Calculated properties

Rb2KNbO4 [I-42m] by sX-LDA => calculated Eg^dir 4.634 eV
LaYO3 [P3m1], -0.75% (0001) biaxial strain by PBEsol (remark: without LO-TO splitting) => highest optical phonon frequency at Γ 492 cm^-1
NaFeO6Cl [P312] by LDA+U => cell volume per atom 10 Å³/atom
Ti3MoIr2 [Cmmm] by mBEEF => density of electronic states g(E) within roughly 0.2 eV on either side of the Fermi level 0.406 states/eV per atom
ZnBi2TiO6 [R3] by r²SCAN (remark: doubtful: two programs disagree under PBEsol; without LO-TO splitting) => highest optical phonon frequency at Γ 693 cm^-1
CdSiP2 [I-42d], uniaxial [100] strain of +0.5% by HSE06 (remark: without LO-TO splitting) => highest optical phonon frequency at Γ 489 cm^-1
AuSbO4 [I-4] by HSE06 => calculated electronic band gap 3.4 eV
Na4Ni5Pd [Cm] by PBEsol => E_form 0.4 eV/atom